DFT results

Mg₄GeSe₃S₂ (Cm) by WC => hole effective mass (harmonic mean over directions) 0.210 mₑ
ZnHgMg₂Se₄ (R3m) by DFT (r2SCAN) => hole effective mass (harmonic mean over directions) 0.331 mₑ
Ti4NiPt3Ge4 (P-43m) by DFT (LDA) => hole effective mass (harmonic mean over directions) 0.698 mₑ
TlNa₂PS₄ (I4̄2m) by DFT (r2SCAN) (remark: doubtful) => hole effective mass (harmonic mean over directions) 0.777 mₑ
Ag3Al2GaS6 (P31m) by DFT (r2SCAN) (remark: doubtful) => hole effective mass (harmonic mean over directions) 0.667 mₑ
TlCs₄F₅ (I4) by r2SCAN+D4 => hole effective mass (harmonic mean over directions) 2.389 mₑ
AlLuCdSe₃Te (P1) by optB86b-vdW => hole effective mass (harmonic mean over directions) 1.314 mₑ
YGaSi2O7 (C2) by DFT (LDA) (remark: doubtful) => hole effective mass (harmonic mean over directions) 1.776 mₑ
GaPO₂S₂ (P1) by EV93 => hole effective mass (harmonic mean over directions) 1.413 mₑ
PbOsVLi (F4̄3m) by MS-PBEl => hole effective mass (harmonic mean over directions) 0.527 mₑ
HgLi₄N₂ (R3̄m) by TM => hole effective mass (harmonic mean over directions) 1.136 mₑ
KNaTl2O2 (Cm) by EV93 => hole effective mass (harmonic mean over directions) 1.592 mₑ
Bi₂Ge₂O₇ (C2/m) by r2SCAN+D3(BJ)-ATM => hole effective mass (harmonic mean over directions) 1.470 mₑ
ScLa₃S₆ (P3m1) by vdW-DF3-opt2 => hole effective mass (harmonic mean over directions) 0.574 mₑ
InCdGaF6 (P312) by DFT (r2SCAN) => hole effective mass (harmonic mean over directions) 1.427 mₑ
CsLiS (R-3m) by SCAN (remark: doubtful) => hole effective mass (harmonic mean over directions) 2.296 mₑ
AuAg₂Rb₃Cl₆ (C2/m) by BEEF-vdW (remark: doubtful) => hole effective mass (harmonic mean over directions) 4.473 mₑ
Rb₂AsOF₅ (I4mm) by DFT (LDA) (remark: doubtful) => hole effective mass (harmonic mean over directions) 3.781 mₑ
Sc2GaAlN4 (P2/m) by DFT (r2SCAN) => hole effective mass (harmonic mean over directions) 0.580 mₑ
MgBeSe2 (I-42d) by DFT (r2SCAN) => hole effective mass (harmonic mean over directions) 0.568 mₑ
MgPb₂S₂Se (I4/mmm) by DFT (r2SCAN) => hole effective mass (harmonic mean over directions) 0.417 mₑ
ScSr₂SbO₆ (I4/m) by DFT (PBEsol) (remark: doubtful: two programs disagree under PBEsol) => hole effective mass (harmonic mean over directions) 2.078 mₑ
Zn₃MgNa₂Rb₂P₄ (Fmm2) by TASK (remark: doubtful) => hole effective mass (harmonic mean over directions) 0.590 mₑ
CuCs₅Sb₂ (R3̄m) by DFT (r2SCAN) => hole effective mass (harmonic mean over directions) 0.934 mₑ
Ti₂Ag₄SeSTe₄ (Cm) by BEEF-vdW => hole effective mass (harmonic mean over directions) 0.517 mₑ
Zn₂GeSiAs₄ (I4̄) by DFT (PBEsol) => hole effective mass (harmonic mean over directions) 0.112 mₑ, Voigt–Reuss–Hill shear modulus 42.20 GPa, Hill-averaged Young's modulus 105.8 GPa, single-crystal elastic constant C11 110.7 GPa, single-crystal elastic constant C12 51.63 GPa
Fr3TeS (P-6) by DFT (r2SCAN) => hole effective mass (harmonic mean over directions) 1.324 mₑ, maximum zone-centre vibrational frequency of the computational cell 466.0 1/cm
BiZn₃Sr₃As₂H₃ (R3) by r2SCAN+SOC => hole effective mass (harmonic mean over directions) 0.190 mₑ, energy of mixing ΔE_mix (reference states: SrZnBiH and SrZnAsH, both in space group P3m1) 9.570 meV per atom
Tl₂SCl₆ (Immm) by r2SCAN+rVV10 (remark: doubtful) => hole effective mass (harmonic mean over directions) 1.950 mₑ
InScS₂ (R3̄m) by TM => hole effective mass (harmonic mean over directions) 0.277 mₑ
SnCaBa₂S₄ (P2/m) by DFT (PBEsol) (remark: doubtful) => hole effective mass (harmonic mean over directions) 0.534 mₑ
In₂Ga₂TeS₃Se₂ (P1) by MGGAC (remark: doubtful) => hole effective mass (harmonic mean over directions) 1.303 mₑ